First-principles data

NaCdTeI in R3m was studied in DFT-r2SCAN, where its energy of formation equals -0.94 eV/atom.
the Nb-Cu-Au-Zn compound Nb3Cu2AuZn6 in Cmmm was studied in BEEF-vdW, where its energy of formation equals -0.09 eV/atom.
Within HSE06+D3(BJ), LaSc2Br3At6 in Cm is found to have an energy of formation of -1.61 eV/atom.
Within DFT (LDA), CaPdAlSi2 (calcium palladium aluminum silicide) in I-4m2 is found to have an energy of formation of -0.69 eV/atom.
Within r²SCAN+D3(BJ)-ATM+SOC, ZrReSn2S8 (zirconium rhenium tin sulfide) in C2/m is found to have an energy of formation of -0.79 eV/atom.
BaTiN2 (barium titanium nitride) in P4/nmm was studied in DFT-PBEsol, where its energy of formation equals -1.42 eV/atom.
Within DFT-PBEsol, ordered HfSe0.5S0.5 in Imma is found to have an energy of formation of -1.25 eV/atom.
Within DFT (LDA), Ga3AlP2Sb2 in Amm2 (remark: doubtful: it includes the strain energy of another functional's geometry) is found to have an energy of formation of -0.21 eV/atom.
Within DFT-HSE06, MgZrN2 (magnesium zirconium nitride) in I4_1/amd is found to have an energy of formation of -1.49 eV/atom.
Within PET-OMAD-S (machine-learned potential), the Mg-Zn-Ga-Al compound MgZnGaAl2 in I4mm is found to have an energy of formation of -0.04 eV/atom.
Ba6HfO8 (barium hafnium oxide) in Fm-3m was studied in DFT-r2SCAN, where its energy of formation equals -3.00 eV/atom.
the Mg-Pd-Ag compound MgPd2Ag in P4/mmm was studied in SevenNet-0 (machine-learned potential) (remark: doubtful: it relaxed to a cell whose proportions differ from the given one's by over 8%), where its energy of formation equals -0.44 eV/atom.